Simulation summary

crystal; symmetry; functional; result
Mo2Co5Ru; No. 38; DFT-PBEsol; "density 10.54 g/cm³; mean distance to the nearest neighbour 2.489 Å; lattice constant a 4.079 Å; lattice constant b 5.115 Å; lattice constant c 8.872 Å; mean distance from the Ru site to its 12 nearest neighbours 2.546 Å"
Y4ZrN5; No. 87; DFT-PBEsol; "density of states within about 0.2 eV of the Fermi level 0.143 states/eV per atom; shear modulus (Hill average) 140.8 GPa; Young's modulus (Hill average) 338.8 GPa; elastic constant C11 387.1 GPa; elastic constant C12 95.61 GPa; elastic constant C13 87.20 GPa"